Computed values

Formula; Symmetry; Method; Remark; Result
gold indium tin selenide (AuInSnSe3); Cmcm; HSE06 + SOC; -; "intrinsic carrier concentration ni at room temperature 8.7e+13 per cm³; intrinsic carrier concentration ni at T = 600 K 1.2e+17 per cm³; intrinsic carrier concentration ni at T = 900 K 1.8e+18 per cm³"
BaAu2Te2; I41/amd; r2SCAN + SOC; -; "intrinsic carrier concentration ni at T = 600 K 3.8e+14 per cm³; intrinsic carrier concentration ni at T = 900 K 3.9e+16 per cm³"
TaS4; C2/c; r2SCAN + SOC; The undoped crystal's own electrons and holes change the coefficient by 10 μV/K or more up to 10¹⁸ per cm³ at 600 K and up to 10¹⁹ at 900 K, and the second set's often at heavier doping and lower temperature too. Those values hang on the gap, and on giving electrons and holes the same relaxation time. r2SCAN usually makes a gap too narrow. HSE06 gives these bands a gap of 1.29 eV; "intrinsic carrier concentration ni at T = 600 K 2.9e+17 per cm³; intrinsic carrier concentration ni at T = 900 K 4.8e+18 per cm³"
zirconium rhodium boride (ZrRh3B); Pm-3m; HSE06 + SOC; -; "intrinsic carrier concentration ni at room temperature 7e+19 per cm³; intrinsic carrier concentration ni at T = 600 K 7.7e+19 per cm³; intrinsic carrier concentration ni at T = 900 K 9.9e+19 per cm³"
AgGa2AsSe2; I-4m2; HSE06 + SOC; -; "intrinsic carrier concentration ni at T = 600 K 3e+15 per cm³; intrinsic carrier concentration ni at T = 900 K 1.1e+17 per cm³"
Ge2Sb2Se5; P-3m1; HSE06 + SOC; -; "intrinsic carrier concentration ni at room temperature 2e+19 per cm³; intrinsic carrier concentration ni at T = 600 K 5.9e+19 per cm³; intrinsic carrier concentration ni at T = 900 K 1.2e+20 per cm³"
AgAsO3; C2/m; r2SCAN + SOC; The undoped crystal's own electrons and holes change the coefficient by 10 μV/K or more up to 10¹⁹ per cm³ at 900 K, and the second set's often at heavier doping and lower temperature too. Those values, of which some even have their sign reversed, hang on the gap, and on giving electrons and holes the same relaxation time. r2SCAN usually makes a gap too narrow. HSE06 gives these bands a gap of 1.97 eV; "intrinsic carrier concentration ni at T = 600 K 2.1e+16 per cm³; intrinsic carrier concentration ni at T = 900 K 6.1e+17 per cm³"
CaYCuSe2S; Cmcm; HSE06 + SOC; -; intrinsic carrier concentration ni at T = 900 K 7.4e+14 per cm³
NbRhSi; Pnma; r2SCAN + SOC; The undoped crystal's own electrons and holes change the coefficient by 10 μV/K or more up to 10²¹ per cm³ at 300 K, up to 10²¹ at 600 K and up to 10²¹ at 900 K, and the second set's often at heavier doping and lower temperature too. Those values hang on the overlap, and on giving electrons and holes the same relaxation time. HSE06 gives these bands no gap; "intrinsic carrier concentration ni at room temperature 5.8e+20 per cm³; intrinsic carrier concentration ni at T = 600 K 7.2e+20 per cm³; intrinsic carrier concentration ni at T = 900 K 9.9e+20 per cm³"
Cu2ZnSiTe2S2; C2; HSE06 + SOC; -; intrinsic carrier concentration ni at T = 900 K 1.6e+15 per cm³
PtBe5 intermetallic; F-43m; r2SCAN + SOC; The undoped crystal's own electrons and holes change the coefficient by 10 μV/K or more up to 10¹⁹ per cm³ at 300 K, up to 10²⁰ at 600 K and up to 10²⁰ at 900 K, and the second set's often at heavier doping and lower temperature too. Those values hang on the gap, and on giving electrons and holes the same relaxation time. HSE06 gives these bands a gap of 0.31 eV; "intrinsic carrier concentration ni at room temperature 4.8e+18 per cm³; intrinsic carrier concentration ni at T = 600 K 4.5e+19 per cm³; intrinsic carrier concentration ni at T = 900 K 1.3e+20 per cm³"
bismuth scandium sulfide (BiScS3); R3c; HSE06 + SOC; -; intrinsic carrier concentration ni at T = 900 K 1.1e+16 per cm³
stannite Cu2HgSiTe4; -; HSE06 + SOC; -; "intrinsic carrier concentration ni at T = 600 K 4e+16 per cm³; intrinsic carrier concentration ni at T = 900 K 6.7e+17 per cm³"
CdZnTeSe; R3m; r2SCAN + SOC; -; "intrinsic carrier concentration ni at T = 600 K 6.5e+14 per cm³; intrinsic carrier concentration ni at T = 900 K 3.4e+16 per cm³"
Cd4TeSe2S; I-42m; r2SCAN + SOC; The undoped crystal's own electrons and holes change the coefficient by 10 μV/K or more up to 10¹⁸ per cm³ at 900 K, and the second set's often at heavier doping and lower temperature too. Those values hang on the gap, and on giving electrons and holes the same relaxation time. r2SCAN usually makes a gap too narrow. HSE06 gives these bands a gap of 1.43 eV; "intrinsic carrier concentration ni at T = 600 K 7.6e+14 per cm³; intrinsic carrier concentration ni at T = 900 K 4.3e+16 per cm³"
BaMg2Bi2; P-3m1; r2SCAN + SOC; The undoped crystal's own electrons and holes change the coefficient by 10 μV/K or more up to 10¹⁸ per cm³ at 600 K and up to 10¹⁹ at 900 K, and the second set's often at heavier doping and lower temperature too. Those values hang on the gap, and on giving electrons and holes the same relaxation time. r2SCAN usually makes a gap too narrow. HSE06 gives these bands a gap of 0.50 eV; "intrinsic carrier concentration ni at room temperature 6.8e+14 per cm³; intrinsic carrier concentration ni at T = 600 K 3.1e+17 per cm³; intrinsic carrier concentration ni at T = 900 K 3.3e+18 per cm³"
Zn2Ge2As3P; C2; HSE06 + SOC; -; intrinsic carrier concentration ni at T = 900 K 1e+16 per cm³
half-Heusler TmAuSn; -; r2SCAN + SOC; The undoped crystal's own electrons and holes change the coefficient by 10 μV/K or more up to 10²⁰ per cm³ at 300 K, up to 10²⁰ at 600 K and up to 10²⁰ at 900 K, and the second set's often at heavier doping and lower temperature too. Those values, of which some even have their sign reversed, hang on the overlap, and on giving electrons and holes the same relaxation time. r2SCAN can close a real gap. In the DFT code and without spin-orbit coupling, HSE06 gives these bands a gap of 0.19 eV; "intrinsic carrier concentration ni at room temperature 4.4e+19 per cm³; intrinsic carrier concentration ni at T = 600 K 7.9e+19 per cm³; intrinsic carrier concentration ni at T = 900 K 1.3e+20 per cm³"
As2SeS2; R-3m; r2SCAN + SOC; The undoped crystal's own electrons and holes change the coefficient by 10 μV/K or more up to 10¹⁹ per cm³ at 900 K, and the second set's often at heavier doping and lower temperature too. Those values hang on the gap, and on giving electrons and holes the same relaxation time. r2SCAN usually makes a gap too narrow. HSE06 gives these bands a gap of 1.16 eV; "intrinsic carrier concentration ni at T = 600 K 3.9e+16 per cm³; intrinsic carrier concentration ni at T = 900 K 1.3e+18 per cm³"
gold tin fluoride (Au2SnF8); P-1; r2SCAN + SOC; "The undoped crystal's own electrons and holes change the coefficient by 10 μV/K or more up to 10¹⁸ per cm³ at 900 K, and the second set's often at heavier doping and lower temperature too. Those values hang on the gap, and on giving electrons and holes the same relaxation time. r2SCAN usually makes a gap too narrow. HSE06 gives these bands a gap of 3.03 eV; The holes are so heavy that they may hop rather than move in bands, which the calculation assumes"; intrinsic carrier concentration ni at T = 900 K 4.8e+16 per cm³
calcium magnesium chromium nitride (CaMg2CrN4); Pmn21; r2SCAN + SOC; -; intrinsic carrier concentration ni at T = 900 K 5.5e+15 per cm³
rhodium tantalum oxide (RhTaO4); I41md; r2SCAN + SOC; The undoped crystal's own electrons and holes change the coefficient by 10 μV/K or more up to 10¹⁸ per cm³ at 900 K, and the second set's often at heavier doping and lower temperature too. Those values hang on the gap, and on giving electrons and holes the same relaxation time. r2SCAN usually makes a gap too narrow. HSE06 gives these bands a gap of 2.72 eV; "intrinsic carrier concentration ni at T = 600 K 1.4e+15 per cm³; intrinsic carrier concentration ni at T = 900 K 2.1e+17 per cm³"
δ-Y2S3; P21/m; r2SCAN + SOC; -; intrinsic carrier concentration ni at T = 900 K 9.4e+14 per cm³
LuAl3C3; P63/mmc; HSE06 + SOC; -; "intrinsic carrier concentration ni at T = 600 K 4.6e+16 per cm³; intrinsic carrier concentration ni at T = 900 K 8.7e+17 per cm³"